DFT results

* CaAuAs [#194], +1% biaxial strain in the (10-10) plane: PET-OMat-S (machine-learned potential) volume per atom 23.3 Å³ per atom
* Mo4SSeTe6 [#156], -1.6% biaxial strain in the (0001) plane: rev-vdW-DF2 volume per atom 23.1 Å³ per atom
* RuW7 [Im-3m], +0.8% uniaxial strain along [111]: PBEsol volume per atom 15.5 Å³ per atom
* Mg2CdZn3O6 [#146]: PET-OMat-S (machine-learned potential) volume per atom 13.0 Å³ per atom